HSE06 hybrid DFT gives rhombohedral KFe₃Se₂O₁₄H₆ [R3̄m] a calculated lowest direct bandgap of 3.44 eV.